Calculated properties

compound & case & functional & remark & change in transition-state energy from the clean surface, with both energies relative to the gas [eV] \\
\hline
reaction IrCp(CO)2* → Ir(cyclo[CCHCHCHCH])(CO)2* + H* on Ir(111) precovered with 7.4 O per nm² & A = 1.61 nm² & rev-vdW-DF2 & this method missed its lab check on clean surfaces' barriers; the barrier may be far too high, as the path may not begin at the reactant's lowest pose; it binds differently on the clean surface & 2.11 \\